DFT results

BaSrGe (Pnma, #62) was studied in r2SCAN shifted to the HSE06 gap, where its n(0) equals 3.87, its high-frequency relative permittivity equals 15.0, its real refractive index (589 nm) equals 3.78, its static electronic birefringence equals 0.316, its birefringence at 589 nm equals 0.854 and its absorption threshold for vertical transitions at α = 1 μm⁻¹ equals 0.37 eV.
KHPo (Pm, #6) was studied in r2SCAN+rVV10, where its plasma energy equals 4.07 eV, its √⟨v_F²⟩ equals 7.17 ×10⁵ m/s, its resistivity–mean free path product (ρλ) equals 33.7 ×10⁻¹⁶ Ω m², its smallest intraband plasma frequency equals 0.70 eV, its ω$_{p}$,max equals 6.97 eV and its ρ$_{0λ}$ along the best axis equals 13.0 ×10⁻¹⁶ Ω m².